Computed values

Compound & Symmetry & System & Functional & Remark & Result \\
\hline
rutile titanium dioxide & - & Pt$_{\mathrm{Ti}}$ center, charge +1, spin 1/2, about C1 symmetry, nucleus: O with 1 Pt at 1.97 Å and 2 Ti at 1.97 to 1.99 Å, 3.87 Å from the atom with the most spin & r²SCAN on HSE06 geometries & - & electric quadrupole interaction constant eQV_zz/h of O-17 -5.17 MHz; spin-up minus spin-down electron count in the atom's Voronoi cell 0.103 electrons \\
monoclinic zirconium dioxide & P2$_1$/c & Au$_{\mathrm{Zr}}$ center, charge -2, spin 1/2, about C1 symmetry, nucleus: O with 4 Zr at 2.11 to 2.28 Å, 4.49 Å from the atom with the most spin & r²SCAN on HSE06 geometries & - & electric quadrupole interaction constant eQV_zz/h of O-17 -0.73 MHz; spin-up minus spin-down electron count in the atom's Voronoi cell 0.011 electrons \\
monoclinic hafnia & P2$_1$/c & (Y$_{\mathrm{Hf}}$ + Sn$_{\mathrm{Hf}}$) complex, charge 0, spin 1/2, about C1 symmetry, nucleus: O with 3 Hf at 2.05 to 2.13 Å, 2.74 Å from the atom with the most spin & r²SCAN on HSE06 geometries & the sign means little, as η is near 1 & electric quadrupole interaction constant eQV_zz/h of O-17 -0.45 MHz \\
HZO & Pc & (W$_{\mathrm{Hf}}$ + Al$_{\mathrm{Zr}}$) complex, polar orthorhombic phase, Hf and Zr in alternate (001) planes, charge -1, spin 1, about C1 symmetry, nucleus: O with 1 W at 2.05 Å, 1 Al at 2.08 Å, 1 Zr at 2.11 Å and 1 Hf at 2.24 Å, 2.05 Å from the atom with the most spin & r²SCAN on HSE06 geometries & - & electric quadrupole interaction constant eQV_zz/h of O-17 -2.48 MHz; spin-up minus spin-down electron count in the atom's Voronoi cell 0.060 electrons \\
bixbyite In2O3 & Ia-3 & Co on In's site, charge -1, spin 3/2, on the In site with 6 O at a mean 2.19 Å, about C2 symmetry, nucleus: O with 1 Co at 2.09 Å and 3 In at 2.16 to 2.19 Å, 2.09 Å from the atom with the most spin, mean of 2 alike & r²SCAN on HSE06 geometries & - & electric quadrupole interaction constant eQV_zz/h of O-17 1.31 MHz; spin-up minus spin-down electron count in the atom's Voronoi cell 0.048 electrons \\
hexagonal lanthana & P$\bar{3}$m1 & (Y$_{\mathrm{La}}$ + Al$_{\mathrm{La}}$) complex, charge -1, spin 1/2, about Cs symmetry, nucleus: O with 1 Y at 2.20 Å and 3 La at 2.34 to 2.43 Å, 2.2 Å from the atom with the most spin, mean of 2 alike & r²SCAN on HSE06 geometries & - & electric quadrupole interaction constant eQV_zz/h of O-17 0.72 MHz; spin-up minus spin-down electron count in the atom's Voronoi cell 0.068 electrons \\
alpha-aluminum oxide & - & (V$_{\mathrm{O}}$ + Y$_{\mathrm{Al}}$) complex, charge +1, spin 1/2, about C1 symmetry, nucleus: O with 4 Al at 1.91 to 1.98 Å, 4.24 Å from the atom with the most spin & r²SCAN on HSE06 geometries & - & electric quadrupole interaction constant eQV_zz/h of O-17 2.84 MHz; spin-up minus spin-down electron count in the atom's Voronoi cell 0.033 electrons \\
monoclinic gallium(III) oxide & - & (Ti$_{\mathrm{Ga}}$ + Ca$_{\mathrm{Ga}}$) complex, charge +1, spin 1/2, on the Ga site with 6 O at a mean 2.00 Å and the Ga site with 6 O at a mean 2.00 Å, about C1 symmetry, nucleus: O with 3 Ga at 1.86 to 1.95 Å, 2.76 Å from the atom with the most spin & r²SCAN on HSE06 geometries & - & electric quadrupole interaction constant eQV_zz/h of O-17 6.18 MHz; spin-up minus spin-down electron count in the atom's Voronoi cell 0.059 electrons \\
zircon-type hafnium silicate & - & (Ti$_{\mathrm{Hf}}$ + P$_{\mathrm{Si}}$) complex, charge -1, spin 1, about Cs symmetry, nucleus: O with 1 P at 1.51 Å and 1 Hf at 2.13 Å, 2.73 Å from the atom with the most spin & r²SCAN on HSE06 geometries & - & electric quadrupole interaction constant eQV_zz/h of O-17 -5.87 MHz; spin-up minus spin-down electron count in the atom's Voronoi cell 0.025 electrons \\
magnesium oxide & - & (Ti$_{\mathrm{Mg}}$ + F$_{\mathrm{O}}$) complex, charge +1, spin 1, about C4v symmetry, nucleus: O with 5 Mg at 2.05 to 2.11 Å and 1 Ti at 2.16 Å, 2.16 Å from the atom with the most spin & r²SCAN on HSE06 geometries & - & electric quadrupole interaction constant eQV_zz/h of O-17 -0.46 MHz; spin-up minus spin-down electron count in the atom's Voronoi cell 0.061 electrons \\
antiferrodistortive STO & - & Cr$_{\mathrm{Ti}}$ center, charge 0, spin 1, about C1 symmetry, nucleus: O with 1 Cr at 1.80 Å, 1 Ti at 2.14 Å and 4 Sr at 2.71 to 2.80 Å, 1.8 Å from the atom with the most spin & r²SCAN on HSE06 geometries & some of the distortion may be the host's own & electric quadrupole interaction constant eQV_zz/h of O-17 3.22 MHz; spin-up minus spin-down electron count in the atom's Voronoi cell -0.010 electrons \\